A (11-20)-oriented surface of Mo6CsTe7 [R-3] was studied in RPBE, where its γ_surf equals 0.10 J m⁻².
A (312)-oriented surface of GaPdV6 [Pm-3] was studied in r2SCAN meta-GGA, where its work function φ equals 3.91 eV.